Computed values

[DFT (r2SCAN)] zinc blende AlN with Be on 25% of the cation sites and Zr on 25% of the cation sites, stress-free, one quasi-random Al24Be12Zr12N48 cell (remark: not checked against measurements): energy relative to the rock salt phase = -114.5 meV per formula unit